DFT results

* the reaction Ir(CH2CHCH2)2* + O* → Ir(CH2CHCH2)(CH2CHCH)* + OH* on Ir(211): harmonic transition-state theory on rev-vdW-DF2 (remark: this method missed its lab check on barriers) log10 of the forward reaction rate per site in s⁻¹ at unit coverages and 200 °C -2.1, log10 of the forward reaction rate per site in s⁻¹ at unit coverages and 300 °C 0.4, log10 of the forward reaction rate per site in s⁻¹ at unit coverages and 400 °C 2.2, log10 of the reverse rate coefficient in s⁻¹ per surface site at 300 °C, for unit coverages of the reacting species -0.3
* bare Mo(110), reaction Ru(tmm)(CO)3 → Ru(tmm)(CO)2* + CO* (Ru(tmm)(CO)3 = tricarbonyl(trimethylenemethane)ruthenium) at a full inhibitor layer of aniline (bound by aniline → C6H6N* + ½ H2; 2.6 per nm²), less one molecule per cell,, 1.54 nm² cell, gas at 10 Pa: transition-state theory on r²SCAN+rVV10 (remark: not checked against measurements; from a constrained structure, not a true saddle; with estimated vibrations) Arrhenius parameter Ea for the rate constant from the adsorbed state at 250 °C 1.63 eV, log10 of the first-order pre-exponential factor for reaction of the adsorbed species in s⁻¹ at 250 °C 13.1, log10 of the forward rate constant from the adsorbed state (s⁻¹) at 250 °C -2.6, decadic logarithm of the reverse reaction rate constant, k in s⁻¹, at 250 °C 8.0, log10(r_fwd / s⁻¹) per site at 250 °C, reverse reaction neglected -2.6
* SiH2 on the TiN(111) surface passivated by a complete layer of NH where the next N layer would be, molecularly adsorbed at 1.08 per nm²: RPBE (remark: not checked against measurements; an idealized termination) adsorption energy (negative if bound) -2.32 eV
* alpha-quartz silicon dioxide in P3221, S-for-O substitution (SO), ground-state configuration in each charge state: r2SCAN (remark: not checked against measurements) Ω_rel at q = 0 20.0 Å³, strain derivative of the formation energy in charge state 0 under tensile biaxial strain in the (001) plane -87 meV/%, strain sensitivity of the defect formation energy under [100] uniaxial tensile stress, signed minimum over orientations (q = 0) -61 meV/%, maximum ∂E_form/∂ε over orientations, uniaxial tension along [100] with lateral relaxation, charge state 0 -22 meV/%
* Al3O3N in the amorphous state, reaction Al-N + H2O → Al-OH + H-N of one molecule with one Al-N bond, one site selected for low TS energy, d(Al–N) = 1.87 Å, attacked Al with 2 O and 2 N neighbors, leaving N with 4 Al, ∠Al–N–Al = 82°, 110°, 156° from the attacked bond: PBE0-D3(BJ) on r²SCAN+rVV10 geometries (remark: not checked against measurements; a learned potential made the glass; other bonds change too; the search is unsure in glasses with a metal) E(pre-reaction complex) − E(empty glass) − E(free molecule) -0.14 eV
* amorphous InGaZnO4 of low density (4.75 g/cm³), O atom (bonded to 2 In and 1 Zn at 1.90 to 2.03 Å), defect-free, quenched sample 2: r²SCAN with semicore states (remark: such values missed their lab check; a learned potential made the glass) C_Q (e²qQ/h) of ¹⁷O 5.42 MHz
* gaseous RuF2(NH2)⁺, triplet, cation of: amidodifluororuthenium: B2GP-PLYP-D3(BJ)//ωB97X-D3(BJ) (remark: the singlet is spin-contaminated, so the true gap is probably about twice this; spin-contaminated) singlet–triplet electronic energy gap (ES − ET) 0.07 eV
* SiCl2SiCl3* dissociation into SiCl3* and SiCl2* on the Co/Si-terminated CoSi(100) surface: rev-vdW-DF2 (remark: this method missed its lab check; an adsorbate has partly split; the saddle has no imaginary mode on a rigid slab; the barrier may be far too high, as the path may not begin at the reactant's lowest pose) transition-state energy relative to the adsorbed reactant 0.43 eV